Computed values

Pca2₁ Hf0.5Zr0.5O2 with 6.25% Ti on the cation sites, (111) layer under equibiaxial strain of -2%, one Hf15Zr15Ti2O64 special quasi-random cell, domain-wall-free polarization reversal through the tetragonal phase by r2SCAN+rVV10 → volume per cation site (at the transition state) 33.07 Å³, calculated band gap (at the transition state) 3.4 eV
amorphous InGaZnO4 with a low mass density of 4.75 g cm⁻³, In atom (neighbours O at 2.04, 2.06, 2.07 and 2.09 Å; nearest metal In at 3.04 Å; 2.32 Å from the defect) at an O vacancy (charge +1; the missing O was bonded to 2 In and 1 Ga; nearest metals Ga at 1.8 Å, In at 2.3 Å, In at 2.6 Å, Zn at 2.7 Å and Ga at 3.1 Å) by r2SCAN (remark: not checked against measurements; a learned potential made the glass; this method's Ga and In couplings were 30 to 70% too small in two measured radicals; the isotropic part lacks core polarization; this form is never the stable one in HSE06) → isotropic ¹¹⁵In hyperfine coupling 258 MHz, principal ¹¹⁵In hyperfine value (smallest in size) 244 MHz, principal ¹¹⁵In hyperfine value (middle in size) 248 MHz, principal ¹¹⁵In hyperfine value (largest in size) 280 MHz
SiO2 (amorphous, surface OH: 4.1 nm⁻²), band of the antisymmetric C-H stretch of CH3 bonded to N (the lower in wavenumber of 2 such; one mode per cell) at the reacting site after the step O-H* + SiMe3(NMe2) → O-SiMe2(NMe2)* + CH4, 1.5 nm² surface cell by r2SCAN+rVV10 (remark: one small patch, and a learned potential made the glass; the product may have lower forms) → mean length of the stretching bonds 1.096 Å
reaction Ru(dmpd)2* + H* → Ru(dmpd)* + Hdmpd* on Ru(0001) precovered with 10.1 H per nm², 1.59 nm² cell, Hdmpd: 2,4-dimethyl-1,3-pentadiene, dmpd: 2,4-dimethylpentadienyl by r2SCAN+rVV10//rev-vdW-DF2 (remark: the same calculation in rev-vdW-DF2 missed its lab check on clean surfaces' barriers; the search may have missed a lower arrangement of the layer; the path may rise further; the barrier may be too low, as DFT didn't follow the whole path; a lower path may have been missed; only an estimate, as no saddle converged) → activation barrier from the separately adsorbed reactants 1.48 eV
Si3N4 [P63/m], β-Si3N4 type, (11-20) biaxial tension with equal in-plane strains, zero stress along the plane normal by r2SCAN → strain energy (at 0.8% biaxial strain) 2.1 meV/atom, strain energy (at 2% biaxial strain) 12.8 meV/atom, strain energy (at 4% biaxial strain) 49.5 meV/atom, strain energy (at 6% biaxial strain) 107.8 meV/atom, strain energy (at 8% biaxial strain) 184.9 meV/atom, strain energy (at 10% biaxial strain) 278.3 meV/atom
gaseous RuO2(OSi(OSiH3)3)(OH) by ωB97X-D3(BJ) → dipole moment 1.25 D
a-InGaO (In:Ga = 1:1), O atom (bonded to 4 In; 3.00 Å from the defect) at interstitial H (charge -1; as H on metal; nearest metals In at 1.9 Å, In at 2.3 Å, In at 2.7 Å, In at 3.2 Å and Ga at 3.4 Å) by HSE06 on r2SCAN geometries (remark: such values missed their lab check; a learned potential made the glass; usually not the lowest form at this charge) → quadrupole coupling C_Q of ¹⁷O 4.30 MHz
free-standing (101)-cut membrane of rutile-structured TiO2 (P42/mnm) comprising 5 cationic layers, before adsorption by HSE06 on r2SCAN+rVV10 geometries (remark: this method missed its lab check; the k-mesh can miss a band edge) → ionisation energy (from the bulk band edge, mean of both faces) 7.50 eV